cobalt sulfoantimonide (CoSbS) in P2_13, #198, -1.5% axial strain along [001] at fixed cross-section by DFT-LDA (remark: doubtful) → hole effective mass (harmonic mean over directions) 0.527 m₀
ordered Zr0.5Ti0.5Ge0.5Si1.5 in C2, #5, (001) biaxial strain, ε_∥ = +2%, ε_⊥ = 0 by SevenNet-0 (machine-learned potential) → strain energy E_s 10.75 meV per atom, direction-averaged in-plane stress σ_ip (positive for tension) 5.101 GPa
Co3Cu in I4/mmm, +0.8% biaxial strain in the (110) plane by DFT (PBEsol) → lattice strain Δd/d_0 of the (110) planes -0.645 %
Sr2RuZrO6 (strontium ruthenium zirconium oxide) in I4/m, #87 by MACE-MPA-0 (machine-learned potential) → E_f -2.66 eV atom⁻¹
W3VS8 (tungsten vanadium sulfide) in Imm2, #44 by PBE+D3(BJ) → cell volume per atom 17.1 A^3/atom
ZnIn2GeO6 in R-3, #148 by DFT (PBE) → E_f -1.47 eV atom⁻¹
ordered In0.75Ga0.25P in P-43m, #215 by DFT (PBE) → Voigt-Reuss-Hill Poisson ratio ν_VRH 0.266, empirical-model Hv 5.268 GPa, longitudinal sound velocity v_l (polycrystalline) 4.947 km/s, S-wave velocity of the polycrystalline material 2.792 km/s, Debye temperature derived from elastic moduli 316.4 K
PtNiGe2 in Pmc21, +0.5% uniaxial strain along [100] by DFT (PBE) → cell volume per atom 15.3 A^3/atom